Calculated properties

cobalt distannide(101) surface (space group I4/mcm), 6.1 Å thick / r²SCAN+rVV10 / work function φ: 4.41 eV
YLa4Mg3(110) surface (space group P4/mmm), 8.2 Å thick / DFT (PBEsol) / work function φ: 3.19 eV
MnIr5, (010) film, about 11 Å thick / BEEF-vdW / work function φ: 5.51 eV
Au6AgIn3 (space group P21/m), (100) surface, 8.2 Å film / MS0 / work function φ: 4.35 eV
PdRuTi4(110) surface (space group P4/mmm), 6.5 Å thick / DFT (PBEsol) / work function φ: 4.19 eV
Al3Mo5(001) surface (space group I4/mcm), 4.4 Å thick / r2SCAN meta-GGA / work function φ: 4.17 eV
NiTiSrAs2(100) surface (space group I-4m2), 7.9 Å thick / r2SCAN meta-GGA / work function φ: 3.34 eV
RuV3(110) surface (space group Fm-3m), 8.4 Å thick / HSE06 hybrid DFT / work function φ: 4.76 eV
TiNi2Si3 (space group I4/mmm), (101) surface, 3.7 Å film / HSE06 hybrid DFT (remark: doubtful) / work function φ: 4.56 eV
Au3LaGe(010) surface (space group Cm), 9.7 Å thick / DFT (PBEsol) / work function φ: 4.13 eV
Zn2PdZr2(100) surface (space group P4/mbm), 10.0 Å thick / r2SCAN meta-GGA / work function φ: 3.47 eV
Zn4Cu2Mg(101) surface (space group I4/mmm), 7.7 Å thick / HSE12s / work function φ: 4.30 eV
Hf2Ge(101) surface (space group I4/mcm), 10.2 Å thick / SCAN / work function φ: 3.58 eV
Pd5Se(010) surface (space group C2/m), 8.7 Å thick / DFT-LDA / work function φ: 5.25 eV
PdTa2(100) surface (space group P4/nmm), 8.2 Å thick / rVV10 / work function φ: 4.29 eV
Ga3CuEu(100) surface (space group I4mm), 6.3 Å thick / r2SCAN meta-GGA (remark: not the ground state) / work function φ: 3.87 eV
AuPd3Sb8(0001) surface (space group R-3), 3.8 Å thick / DFT (PBEsol) / work function φ: 4.30 eV
YCu2Si2 (space group I4/mmm), (100) surface, 7.9 Å film / DFT (PBEsol) / work function φ: 4.22 eV
CuMoZr2, (110) slab, ~7 Å thick / r2SCAN meta-GGA / work function φ: 4.21 eV
CaSr6Ba2(110) surface (space group C2/m), 10.8 Å thick / r²SCAN+SOC / work function φ: 2.35 eV
CoZr3Si2(100) surface (space group Pnma), 10.5 Å thick / r²SCAN+rVV10 / work function φ: 4.06 eV
Al2CoTa(110) surface (space group P4/mmm), 10.0 Å thick / DFT (PBEsol) / work function φ: 4.48 eV
moly disilicide(001) surface (space group Pnma), 12.5 Å thick / DFT-LDA / work function φ: 4.03 eV; vs measured: MoSi2 (I4/mmm): work function = 4.5 eV (approximate mid-value of reported values)
PtCaGe(100) surface (space group Imm2), 10.8 Å thick / r2SCAN meta-GGA / work function φ: 3.59 eV
Sn2AgAs3(010) surface (space group Cc), 12.8 Å thick / DFT (PBEsol) / work function φ: 4.57 eV
Ga4Ti2Ca(100) surface (space group I4/mmm), 6.8 Å thick / r2SCAN meta-GGA / work function φ: 4.52 eV
BiNiTe(11-20) surface (space group P3m1), 8.0 Å thick / r2SCAN meta-GGA / work function φ: 4.53 eV
ZrMgSb2(10-10) surface (space group P-3m1), 14.1 Å thick / r2SCAN meta-GGA / work function φ: 4.84 eV
Fe9Ge(010) surface (space group C2/m), 4.0 Å thick / DFT (PBEsol) / work function φ: 4.85 eV
AgZrHfMg(110) surface (space group P4mm), 6.7 Å thick / DFT-LDA / work function φ: 3.91 eV
Hf5C4N(100) surface (space group C2/m), 14.1 Å thick / BEEF-vdW / work function φ: 4.31 eV
Mn2MoB4(100) surface (space group Immm), 6.0 Å thick / r2SCAN meta-GGA / work function φ: 4.87 eV